Computed values

| Formula | Symmetry | Case | Theory | Remark | Result |
|---|---|---|---|---|---|
| tetragonal Ca₈NbMo₇O₃₂ | P-4 | - | r2SCAN+U | the magnetic order is undecided | maximum local magnetic moment 0.14 Bohr magnetons; volume magnetization μ0M 0.02 T; modulus of the electron spin polarization P(EF) 100 % |
| orthorhombic WCo₂Ru | Cmcm | neutral Co vacancy | r2SCAN meta-GGA | - | total magnetic moment change ΔM upon vacancy formation 1.81 Bohr magnetons |